Calculated properties

At the r²SCAN level, Mo incorporated on the Ta sublattice (Mo_Ta) in Ta2C [P-3m1] (remark: not checked against measurements) shows a Mo impurity formation energy, referenced to bulk Mo and bulk Ta of 0.96 eV. At the HSE06 on r2SCAN geometries level, an interstitial Al atom in normal-density a-SiO2 generated by bond switching (q = +1, E_F = E_g/2 above the VBM, average of the lowest-energy sites of all cells) (remark: not checked against measurements; the glass is a bond-switching model) shows a dissolution energy with respect to a free Al atom of -2.52 eV. At the PBEsol on rescaled r2SCAN geometries level, a N interstitial defect (N_i) in V [Im-3m] (energetically preferred site, N with 6 neighboring V, referenced to N2 gas) (remark: the same calculation in r2SCAN missed its lab check on heats of solution; run without spin, though r2SCAN would give the crystal moments) shows a solution energy E_sol excluding zero-point energy of -3.24 eV and a ZPE-corrected solution energy (ZPE from r2SCAN) of -3.20 eV. According to r2SCAN+rVV10, one Xe atom in amorphous Si40O40N18C10H14 cell representing SiOCN with 11 at.% H (at the minimum-energy site of one simulation cell, centre 2.95 Å from the closest atom of the guest-free glass, closest contact Xe···H = 2.97 Å) (remark: not checked against measurements; the glass is a bond-switching model) has an E(host + dissolved gas) − E(host) − E(free gas) of -0.40 eV and a solution-energy zero-point correction ΔE_ZPE of 0.01 eV.